Formula & Symmetry & Functional & Result \\
\hline
GaFrS$_{2}$ & C2/c & r2SCAN+rVV10 & hole mass (at 3° from c) 1.8 m_e; hole mass (at 3° from the normal to the bc plane) 2.6 m_e; hole mass (along b) 27 m_e \\
ordered BaTe$_{0.5}$S$_{0.5}$ & P6$_{3}$/mmc & r2SCAN+rVV10 & hole mass (in the ab plane) 0.90 m_e; hole mass (along c) 1.2 m_e \\
VKCl$_{2}$F$_{2}$ & Cmmm & r2SCAN+U & hole mass (along b) 9.4 m_e; hole mass (along a) 20 m_e; hole mass (along c) 43 m_e \\
CrLa$_{2}$N$_{4}$ & Pnma & r²SCAN & hole mass (along a) 1.1 m_e; hole mass (along c) 1.2 m_e; hole mass (along b) 3.7 m_e \\